Calculated properties

Compound  System  Functional  Remark  net growth per cycle (GPC) of Ru at 400 °C [atoms/nm²]
two-step thermal ALD of Ru on Ru(10-15) with a Ru(ethylbenzene)(1,3-CHD) half-cycle followed by the HCOOH half-cycle  doses: 10 Pa for 2 s then 100 Pa for 10 s, with 5 s purges, PhEt: ethylbenzene, chd: 1,3-cyclohexadiene  a mean-field microkinetic model on optB88-vdW//rev-vdW-DF2 (worse than guessing on published processes)  this model missed its lab check; every site acts as a step edge in the model; the precursor already loosens a ligand as it lands; the model has no sink for the precursor's carbon, so any that stays limits growth; unlimited, CVD-like growth from an endless supply of gas, with solid C favoured  10000